Calculated properties

* InGaZnO₄ (amorphous), Ga atom (bonded to 5 O; 3.71 Å from the defect) at interstitial H (charge +1; as a hydroxyl; nearest metals Ga at 2.5 Å, Zn at 2.6 Å, Zn at 2.7 Å, In at 2.7 Å and Zn at 3.1 Å): LAK on r²SCAN geometries (remark: such values missed their lab check; a learned potential made the glass) quadrupole coupling C_Q of ⁷¹Ga 16.3 MHz